Calculated properties

crystal	method	remark	triplet transition-state electronic energy versus separated reactants [kJ mol⁻¹]
gas-phase oxidative-addition pathway from RuCl₄ + HCl to RuHCl₅	PBE0-D3(BJ) on a saddle from the learned potential OrbMol-v2	not checked against measurements; DFT didn't confirm this saddle; a ground state's spin is unsure	175.9